{"formula": "MgZn5CdO7", "sg": "Cm", "xc": "rev-vdW-DF2", "remark": "doubtful: it includes the strain energy of another functional's geometry", "formation energy from the elements [eV atom⁻¹]": -1.7}